Formula & Case & Method & Remark & Result \\
\hline
a-InGaZnO$_4$ surface, OH coverage 6.9 nm⁻² & reaction O-ZnEt* + H2O → O-Zn(OH)* + C2H6 (co-reactant's ligand exchange; following O-H* + ZnEt2 → O-ZnEt* + C2H6; the grafted Zn is bonded to two O of the surface), surface cell area 1.16 nm² & ωB97M-V//r2SCAN+rVV10 & not checked against measurements; one patch of a glass that a learned potential made & reactant adsorption energy (negative if bound) -0.94 eV; reaction energy after desorption of the gaseous product, relative to the separated reactants -0.35 eV; overall reaction energy at the best site found, separated reactants to separated products -0.90 eV; reaction energy ΔE, separated reactants → adsorbed products (before desorption) -0.72 eV; product desorption energy 0.38 eV \\
SiO$_2$(101) surface (α-cristobalite) bearing 4.9 OH/nm² as single silanols & reaction O-GaMe2* + O3 → O-GaMe(CH2-OOOH)* (oxidant's insertion; following O-H* + GaMe3 → O-GaMe2* + CH4; the grafted Ga is bonded to one O and one OH of the surface), surface cell area 1.63 nm² & r2SCAN+rVV10 & not checked against measurements; an electron probably moves on adsorption; the surface has already gained unpaired spins & reactant adsorption energy (negative if bound) -0.59 eV \\
chlorine-covered silicon (001) 2×1 surface & reaction Ge2H6(g) + Cl* → GeH3* + GeH3Cl(g) (exchange with a surface group; the two bonds swap partners) at a surface Ge atom next to Ge, surface cell area 2.36 nm² & rev-vdW-DF2//r2SCAN+rVV10 & not checked against measurements & reactant adsorption energy (negative if bound) -0.22 eV; reaction energy after desorption of the gaseous product, relative to the separated reactants -0.30 eV; reaction energy ΔE, separated reactants → adsorbed products (before desorption) -0.15 eV \\
bare Ru(0001) facet & reaction NH3 → NH2* + H* (dissociative adsorption), surface cell area 1.01 nm² & r2SCAN+rVV10 & not checked against measurements & reactant adsorption energy (negative if bound) -1.29 eV; ΔE$_{rxn}$ from the separated reactants to the product -1.50 eV \\
Cl-terminated Si(001)-2×1 (except at the reaction site) & reaction Ge2H6(g) → Ge2H5* + H* (dissociative adsorption) at the two atoms of one dimer (bare Si and bare Si), 2.36 nm² surface cell & rev-vdW-DF2//r2SCAN+rVV10 & not checked against measurements & E$_{ads}$ before reaction (negative = bound) -0.78 eV; ΔE$_{rxn}$ (separated reactants → product) -2.53 eV \\
clean anatase TiO$_2$ (101) slab & etch step *TiF + HF(g) → *TiF-F + H (on 1 O) (HF splitting its H-F bond; once the site has reacted with 1 HF), surface unit cell of 1.16 nm² & RPBE//r2SCAN+rVV10 & not checked against measurements & reactant adsorption energy before reaction (negative means binding) -0.22 eV; ΔE from the separated reactants to the product 0.36 eV \\
hydroxylated α-Al$_2$O$_3$(0001) with 15.3 bridging OH/nm² & reaction O-H* + Ru(EtCp)(dmpd) → O-Ru(EtCp)* + Hdmpd (first ligand exchange; dmpd = 2,4-dimethylpentadienyl), surface cell area 1.37 nm² & RPBE//r2SCAN+rVV10 & not checked against measurements & reactant adsorption energy (negative if bound) 0.30 eV; reaction energy after desorption of the gaseous product, relative to the separated reactants 1.33 eV; overall reaction energy at the best site found, separated reactants to separated products 1.09 eV; reaction energy ΔE, separated reactants → adsorbed products (before desorption) 3.14 eV \\
O-precovered Mo(110) (0.5 ML, 3-fold hollows, 2×1 overlayer) & reaction SiMe3(NMe2) → SiMe3* + NMe2* (dissociative adsorption), surface cell area 1.12 nm² & r2SCAN+rVV10 & not checked against measurements & reactant adsorption energy (negative if bound) -0.87 eV; ΔE$_{rxn}$ from the separated reactants to the product -1.70 eV; reaction energy at the most stable site found, from separated reactants to product -2.10 eV \\
(111)-oriented germanium in which every top surface atom carries one Cl atom & etch step (*Ge)3GeCl + H2O(g) → (*Ge)3Ge(OH) + HCl(g) (H2O replacing Cl), 1.25 nm² supercell & HSE06-D3(BJ)//r2SCAN+rVV10 with a CCSD(T) cluster correction & not checked against measurements & E$_{ads}$ of the reactant (negative if bound) -0.11 eV; relative energy of the separated products (separated reactants = 0) 0.54 eV; energy of the adsorbed products relative to the separated reactants 0.30 eV; desorption energy of the gas-phase product 0.24 eV \\
HfF$_4$(100) + 1 HfF$_4$ unit & ligand transfer F* + SiCl2(CH3)2 → Cl* + SiFCl(CH3)2, which hands Cl to the added Hf atom (originally bonded to 6 F), surface unit cell of 1.52 nm² & HSE06-D3(BJ)//r2SCAN+rVV10 & not checked against measurements & reactant adsorption energy before reaction (negative means binding) -0.72 eV; ΔE$_r$ from isolated reactants to desorbed products -0.20 eV; reaction energy before product desorption, relative to the separated reactants -1.03 eV; E$_{des}$ of the gaseous product 0.83 eV \\
bare (10$\bar{1}$0) facet of AlN & etch step *AlCl2 + Cl2(g) → *AlCl2-Cl + Cl (on 1 Al and 1 N) (Cl2 splitting its Cl-Cl bond; once the site has reacted with 2 Cl2), surface unit cell of 0.93 nm² & r2SCAN+rVV10 & not checked against measurements & reactant adsorption energy before reaction (negative means binding) -1.22 eV \\
H-terminated GaN(0001) & reaction GeH4(g) + H* → GeH3* + H2(g) (exchange with a surface group; the molecule's H atom bonds to the surface group's H atom, and the rest of the molecule stays on the surface) at a surface Ga atom, θ(H) = 3/4, in-plane cell area 1.05 nm² & r2SCAN+rVV10 & not checked against measurements & reactant adsorption energy (negative if bound) -0.66 eV; reaction energy after desorption of the gaseous product, relative to the separated reactants -0.45 eV; reaction energy ΔE, separated reactants → adsorbed products (before desorption) -0.69 eV; product desorption energy 0.23 eV \\
Si(001)-(2×1):H with a single C atom directly beneath the reaction site & reaction GeH4(g) + H* → GeH3* + H2(g) (exchange with a surface group; the molecule's Ge atom gives one of its own H atoms to the leaving group, and takes the surface's) at a surface Si atom, surface cell area 2.36 nm² & ωB97M-V//r2SCAN+rVV10 & not checked against measurements & reactant adsorption energy (negative if bound) -0.29 eV; reaction energy after desorption of the gaseous product, relative to the separated reactants -0.23 eV; reaction energy ΔE, separated reactants → adsorbed products (before desorption) -0.28 eV; product desorption energy 0.06 eV \\
(10$\bar{1}$0) surface of β-Si$_3$N$_4$ covered with NH$_2$ (4.5 nm⁻²) and NH (4.5 nm⁻²) & reaction NH2* + aniline → NHPh* + NH3 (surface group's replacement), 1.32 nm² surface cell & RPBE//r2SCAN+rVV10 & not checked against measurements & E$_{ads}$ before reaction (negative = bound) 0.12 eV; ΔE from infinitely separated reactants to infinitely separated products 0.52 eV; reaction energy ΔE at the best site sampled, with reactants and products at infinite separation 0.18 eV; ΔE (separated reactants → adsorbed products, before desorption) 0.44 eV; gaseous product desorption energy 0.09 eV \\
hydrogen-covered germanium (001) 2×1 surface & reaction SiCl2(g) + H* → SiHCl2* (insertion in a surface bond) at a surface Sn atom next to Ge, surface cell area 2.56 nm² & rev-vdW-DF2//r2SCAN+rVV10 & not checked against measurements & reactant adsorption energy (negative if bound) -0.72 eV; ΔE$_{rxn}$ from the separated reactants to the product -1.90 eV \\
hydroxylated monoclinic HfO$_2$($\bar{1}$11) with 2.3 terminal and 2.3 bridging OH/nm² & reaction O-H* + Ti(OiPr)4 → O-Ti(OiPr)3* + iPrOH (first ligand exchange), surface cell area 1.31 nm² & HSE06-D3(BJ)//r2SCAN+rVV10 & not checked against measurements & reactant adsorption energy (negative if bound) -3.49 eV; reaction energy after desorption of the gaseous product, relative to the separated reactants -3.24 eV; reaction energy ΔE, separated reactants → adsorbed products (before desorption) -2.87 eV \\
uncovered monoclinic ZrO$_2$($\bar{1}$11) & reaction Hf(NEtMe)4 → Hf(NEtMe)3* + NEtMe* (dissociative adsorption), surface cell area 1.33 nm² & ωB97M-V//r2SCAN+rVV10 & not checked against measurements; a more strongly bound state lies off this path & reactant adsorption energy (negative if bound) -3.88 eV \\
clean Si$_{0.75}$Ge$_{0.25}$(001)-(2×1) surface, pseudomorphically strained to Si (−1.0% strain) & reaction Si2H6(g) → Si2H5* + H* (dissociative adsorption; Si2H5 goes to the Ge atom and H to the Si atom) at the two atoms of one dimer (bare Si and bare Ge), surface cell area 2.36 nm² & HSE06-D3(BJ)//r2SCAN+rVV10 & not checked against measurements; one random arrangement of the alloy & reactant adsorption energy (negative if bound) -0.83 eV; ΔE$_{rxn}$ from the separated reactants to the product -2.32 eV \\
clean α-MoO$_3$(010) & ligand transfer O* + COF2 → O-COF* + F*, which hands F to a top Mo atom (originally bonded to 6 O), surface unit cell of 1.29 nm² & RPBE//r2SCAN+rVV10 & not checked against measurements; the slab may be too thin & reactant adsorption energy before reaction (negative means binding) 0.28 eV; ΔE from the separated reactants to the product 1.06 eV; reaction energy from the separated reactants to the product, at the best site found 1.06 eV \\
diamond(111), with one H on each top C atom & reaction C-H* + HfCl4 → C-HfCl3* + HCl (ligand exchange on a hydrogen-ended surface), surface cell area 0.88 nm² & RPBE//r2SCAN+rVV10 & not checked against measurements & reactant adsorption energy (negative if bound) 0.20 eV; reaction energy after desorption of the gaseous product, relative to the separated reactants 3.22 eV; reaction energy ΔE, separated reactants → adsorbed products (before desorption) 3.27 eV; product desorption energy -0.05 eV \\
amorphous HfOF2 & ligand transfer F* + AlCl(CH3)2 → CH3* + AlFCl(CH3), which hands CH3 to a top Hf atom (originally bonded to 6 F), 1.39 nm² cell & r2SCAN+rVV10 & not checked against measurements; one site of one small amorphous model & reactant adsorption energy before reaction (negative means binding) -2.01 eV; ΔE$_r$ from isolated reactants to desorbed products 0.40 eV; reaction energy before product desorption, relative to the separated reactants -2.18 eV; E$_{des}$ of the gaseous product 2.58 eV \\
InF$_3$ (01$\bar{1}$2) surface & ligand transfer F* + AlCl(CH3)2 → CH3* + AlFCl(CH3), which hands CH3 to a top In atom (originally bonded to 6 F), surface unit cell of 1.17 nm² & rev-vdW-DF2//r2SCAN+rVV10 & not checked against measurements & reactant adsorption energy before reaction (negative means binding) -1.95 eV; ΔE$_r$ from isolated reactants to desorbed products -0.58 eV; reaction energy before product desorption, relative to the separated reactants -2.05 eV; E$_{des}$ of the gaseous product 1.47 eV \\
fluorinated β-Ga2O3(010), with 11.6 F per nm² & ligand transfer F* + AlCl(CH3)2 → CH3* + AlFCl(CH3), which hands CH3 to a top Ga atom (originally bonded to 3 F and 2 O), 1.37 nm² cell & r2SCAN+rVV10 & not checked against measurements; the surface is metastable, as it has a lower form & reactant adsorption energy before reaction (negative means binding) -2.11 eV; ΔE$_r$ from isolated reactants to desorbed products -0.96 eV; reaction energy before product desorption, relative to the separated reactants -2.85 eV; E$_{des}$ of the gaseous product 1.89 eV \\
hydrogen-covered Si(001)-(2×1) surface, apart from the reaction site, with one tin atom directly underneath that site & reaction Ge2H6(g) → GeH3* + GeH3* (dissociative adsorption) at the two atoms of one dimer (bare Si and bare Si), surface cell area 2.36 nm² & HSE06-D3(BJ)//r2SCAN+rVV10 & not checked against measurements & reactant adsorption energy (negative if bound) -0.73 eV; ΔE$_{rxn}$ from the separated reactants to the product -2.82 eV \\
5-fold site on the ScF$_3$(100) surface & ligand transfer F* + Si(CH3)4 → CH3* + SiF(CH3)3, which hands CH3 to a top Sc atom (originally bonded to 5 F), surface unit cell of 1.62 nm² & ωB97M-V//r2SCAN+rVV10 & not checked against measurements & reactant adsorption energy before reaction (negative means binding) -0.84 eV; reaction energy before product desorption, relative to the separated reactants 0.05 eV; reaction energy from the separated reactants to the separated products, in the surface's lowest form found 1.20 eV \\
fluorinated bixbyite In2O3(111), with 3.4 bridging F per nm² & etch step HF(g) → F (on 1 In) + H (on 1 O) (HF splitting its H-F bond, starting over In and O), 1.78 nm² cell & rev-vdW-DF2//r2SCAN+rVV10 & not checked against measurements & E$_{ads}$ of the reactant (negative if bound) -0.94 eV; reaction energy ΔE$_r$ (product relative to isolated reactants) -0.93 eV \\